First-principles data

hybrid DFT (HSE06) gives (C$_4$N$_2$S$_6$F$_4$)(AsF$_6$)$_2$ [P$\bar{1}$, #2] a theoretical VBM–CBM gap of 1.23 eV.